DFT results

HSE06 hybrid DFT run on SrI2 (Pnma) finished: calculated lowest direct bandgap = 4.56 eV
r2SCAN+U run on rhombohedral Ni2NaSbO6 (R3) finished: net spin moment = 0.20 Bohr magnetons per atom